Simulation summary

Ti3SiC2 [P63/mmc], Ag on C's site by r2SCAN => QTAIM atomic charge q(Ag) -0.76 e, μ(Ag) 0 μB, defect relaxation volume 13.1 Å³, closest Ag-Ti contact 2.43 Å, closest Ag-C contact 2.45 Å, closest Ag-Si contact 3.06 Å
an extra Ag atom in amorphous TiO2, charge +1, mean over cells by r2SCAN (remark: a learned potential made the glass) => Bader charge of Ag in the initial state of the migration 0.72 e, net magnetic moment (spin) before the hop 0.0 μB, first-neighbor distance of Ag at the starting point of the migration path 2.24 Å, distortion energy of the amorphous matrix in the initial state of migration 0.32 eV
trinickel silicide [Pm-3m], Ag diffusing by the vacancy mechanism, Ni-site substitutional–vacancy pair, vacancy also on the Ni site by r2SCAN => Bader atomic charge of silver in the transition-state configuration -0.24 e, magnetic moment of Ag at the transition state 0 μB, saddle-point relaxation volume 6.1 Å³, nearest silver-nickel distance at the transition state 2.48 Å, nearest silver-silicon distance at the transition state 2.58 Å
Ag atom inserted into amorphous Zr2Al2O7, charge state +2, averaged over the lowest-energy site in each cell by r2SCAN (remark: a learned potential made the glass) => Bader effective charge of Ag, positive for electron loss 0.92 e, total magnetisation 1 μB
Ag atom inserted into amorphous Zr41Si11N48, initially placed in the largest voids and relaxed, averaged over sites by r2SCAN (remark: a learned potential made the glass) => q_Bader(Ag) at the lowest-barrier saddle point -0.28 e, volume of the Bader basin of Ag at the easiest hop's saddle 21.2 Å³, Ag magnetic moment at the saddle point of the easiest hop 0 μB, NN distance of Ag (saddle point, lowest-barrier hop) 2.31 Å
IrO2 [P42/mnm], Ag migration by the interstitial mechanism by r2SCAN (remark: a structure wasn't relaxed in its final electronic state) => Bader atomic charge of silver in the transition-state configuration 0.72 e, magnetic moment of Ag at the transition state 0 μB, saddle-point relaxation volume 12.8 Å³, nearest silver-oxygen distance at the transition state 2.09 Å, nearest silver-iridium distance at the transition state 2.45 Å
Ag atom inserted into amorphous Zn2SiO4, charge state +2, averaged over the lowest-energy site in each cell by r2SCAN (remark: a learned potential made the glass) => Bader effective charge of Ag, positive for electron loss 1.00 e, total magnetisation 1 μB